First-principles data

We ran DFT-r2SCAN on interstitial H in NiGa in P6/mmm and found that its binding energy of an extra hydrogen atom to the host lattice is -0.59 eV, its volume change on inserting one H atom is 2.7 Å3 and its net cell magnetic moment change ΔM for one added H atom is 0.00 μ_B.
In the lab, UBaO4 (Pbcm) shows a formation enthalpy of -3.4344 eV/atom (298 K). When UBaO4 in P-1, #2 is calculated with r2SCAN+rVV10, the formation enthalpy is -3.33 eV per atom.